hydroxylated m-ZrO2(-111), bridging OH coverage 4.5 nm⁻², reaction Ru(tmm)(CO)3 → Ru(tmm)(CO)2* + CO (Ru(tmm)(CO)3 = tricarbonyl(trimethylenemethane)ruthenium) at a full inhibitor layer of aniline (bound by aniline + OH* → C6H6N* + H2O; 2.3 per nm²), lateral cell area: 1.33 nm² by rev-vdW-DF2//r²SCAN+rVV10 (remark: not checked against measurements) → transition-state energy (relative to the separated reactants) 1.40 eV, activation barrier (from the adsorbed state) 2.11 eV, shift of the transition-state energy by the inhibitor (inhibited less uninhibited surface, each at its best site) 0.48 eV, reaction energy (from the separated reactants to the adsorbed products) 1.08 eV
gas-phase reaction SnCl3(NHEt) → SnCl3(NH2) + C2H4 by PBE0-D3(BJ) → magnitude of the transition state's imaginary frequency 1223 cm-1, C-H distance in the transition state (breaking bond) 1.681 Å, N-C distance in the transition state (breaking bond) 1.539 Å, N-H distance in the transition state (forming bond) 1.159 Å
gas-phase reaction Li(OiPr) → Li + OiPr by ωB97M(2)//PBE0-D3(BJ) (remark: not checked against measurements) → bond dissociation enthalpy at 298 K 377.8 kJ/mol
zinc-blende GaSb [F-43m], interstitial Ru by r²SCAN+rVV10 with HSE06 band edges (remark: an unsure finite-size correction; a lower state may be missing; spin-orbit coupling matters here, and is left out; less sure for a partly filled d or f shell; the guest may have taken a host atom's site) → transition level above valence band (+1/0) 0.23 eV, transition level below conduction band (+1/0) 0.65 eV
the reaction CH3CC* → CH2CC* + H* on W(110) by RPBE//rev-vdW-DF2 (remark: not checked against measurements) → reaction energy (each species adsorbed separately) 0.23 eV
coherent epitaxial W film on Rh(111) by r²SCAN+rVV10 (remark: this method missed its lab check on wetting; the slab's magnetism may be an artefact) → energy per atom to add monolayer 1 from the unstrained bulk metal (negative if it wets) 0.41 eV, energy per atom to add monolayer 2 from the unstrained bulk metal 0.48 eV, energy per atom to add monolayer 3 from the unstrained bulk metal 0.58 eV, change in surface energy from the first monolayer, against the bulk metal 1.07 J/m², binding energy per atom of the first monolayer against free atoms (positive if bound) 7.94 eV, energy per atom to bury the first monolayer under the substrate's top layer -0.95 eV
zinc-blende AlAs [F-43m], interstitial K by r²SCAN with HSE06 band edges (remark: a lower state may be missing) → highest stable charge 1 e, lowest stable charge 0.00 e
Ga2O3 in the amorphous state, Ga atom (bonded to 4 O; to 5 O without the defect; 3.93 Å from the defect) at an O vacancy (charge 0; the missing O was bonded to 3 Ga; nearest metals Ga at 1.6 Å, Ga at 1.6 Å, Ga at 1.9 Å, Ga at 3.4 Å and Ga at 3.5 Å) by HSE06 on r²SCAN geometries (remark: such values missed their lab check; a learned potential made the glass) → quadrupole coupling C_Q of ⁷¹Ga -7.0 MHz